First-principles data

Compound, Symmetry, Case, Method, Density of states within about 0.4 eV of the Fermi level [states/eV per atom]
Ag₈PdZnAl₂, P4mm, middle impurity pair, SCAN+rVV10, 0.285
Ti4O5, I4/m, "Se substituting for O (5-fold site), 1 in 20", PBEsol, 0.477
Nb2Cr, I4/mmm, "neutral H interstitial, 27-atom cell", rVV10, 1.026
Y₈GeAs₃Te₃, R-3m, -, r2SCAN, 0.404